Computed values

We ran BLYP on the (010) surface plane of Sc2MnFeCGe2 in Cm, No. 8 (7.3 Å thin film) and found that its work function Φ is 3.5 eV.
We ran DFT-r2SCAN on the (110) surface plane of MoCo2Al in P4/mmm, No. 123 (7.6 Å thin film) and found that its work function Φ is 4.7 eV.
We ran r2SCAN+rVV10 on the (110) surface plane of Ir3Ni7 in C2/m, No. 12 (10.4 Å thin film) and found that its work function Φ is 5.0 eV.
When the (100) surface plane of Zr2AuAg in I4/mmm, No. 139 (4.2 Å thin film) is calculated with DFT-r2SCAN, the work function Φ is 3.6 eV.